NiCaAs (space group P6_3/mmc, No. 194) | r²SCAN | least plasma energy over polarisations: 1.65 eV | share of sunlight that a flat surface absorbs: 49 % | plasmonic quality −ε1/ε2 at 633 nm: 0.37 | reflectance at 633 nm: 52 % | transmittance of daylight through a film 10 nm thick: 56 % | contrast of the reflectance between polarisations at 633 nm: 39 points
BiTl2HgAu2 (space group R3m, No. 160) | r²SCAN | density: 12.39 g/cm³ | cohesive energy: 2.31 eV/atom | states at Fermi level: 0.335 per eV per atom
Cs2Te3 (space group Immm, No. 71) | r²SCAN+rVV10 | volume: 42.8 Å³/atom
Hf2Si (space group I4/mcm) | r²SCAN | spin polarisation of the current, negative for the minority spin: 0.0 %
TaAlPbBaO6 (space group F-43m, No. 216) | r²SCAN | volume: 12.4 Å³/atom
SiBrCl (space group P2_1/m, No. 11), temperature: 300, carriers: holes, doping: 19 | r²SCAN | mobility of holes at 300 K by AMSET along the second-best axis: 5 cm²/(V s) | share of polar phonons in the pure crystal's scattering of holes at 300 K: 91 % | mobility with 10¹⁹ holes per cm³ at 300 K by AMSET: 17 cm²/(V s) | conductivity with 10¹⁹ holes per cm³ at 300 K by AMSET: 27 S/cm | peak figure of merit with holes at 300 K for an assumed lattice: 0.27 | holes' deformation potential: 1.6 eV
Rb3OBr (space group Pm-3m) | DD-r²SCANH with spin-orbit coupling | excess of the least direct gap over the band gap by DD-r2SCANH: 0.00 eV
WTcSb (space group F-43m) | optB86b-vdW | volume: 19.1 Å³/atom